Formula & System & Functional & Remark & Nuclear quadrupole coupling constant C_Q of ¹⁷O [MHz] \\
\hline
a-InGaZnO4 at a low density of 5.24 g/cm³ & O atom (bonded to 1 In, 1 Ga and 1 Zn; to 1 In, 1 Ga and 2 Zn without the defect; 3.37 Å from the defect) at an O vacancy holding two H (charge +2; as one H on metal and a hydroxyl; the missing O was bonded to 2 In and 1 Ga; nearest metals Ga at 1.8 Å, In at 2.3 Å, In at 2.4 Å, Ga at 3.2 Å and In at 3.4 Å) & HSE06 on r2SCAN geometries & such values missed their lab check; a learned potential made the glass & 3.84 \\